Calculated properties

Zr3GeO8 (P2/m, monoclinic); DFT (PBEsol); E_form: -3.02 eV per atom
TaSe2 (P63/mmc, hexagonal), Bi-for-Ta substitution, substituted fraction x = 1/8; PBE+D3(BJ) (remark: doubtful); density of states within about 0.4 eV of the Fermi energy: 0.564 states/eV per atom